{"formula": "non-crystalline InGaZnO₄ formed by cooling at 270 kelvin per picosecond", "case": "O atom (bonded to 3 In and 1 Zn at 1.95 to 2.24 Å), defect-free, quenched sample 3", "xc": "r²SCAN with semicore states", "remark": "such values missed their lab check; a learned potential made the glass", "quadrupole coupling C_Q of ¹⁷O [MHz]": 1.74}